Computed values

r²SCAN gives SrZn$_{2}$As$_{2}$ (P$\bar{3}$m1) a calculated least direct gap of 0.70 eV. HSE gives BiAs3O9 (Cc) a calculated least direct gap of 4.70 eV and a calculated band gap with spin-orbit coupling of 4.30 eV. HSE gives VBO$_{4}$ (I$\bar{4}$) a calculated least direct gap of 4.55 eV. HSE gives TlHf$_{9}$TaO$_{21}$ (P$\bar{1}$) a calculated least direct gap of 3.98 eV.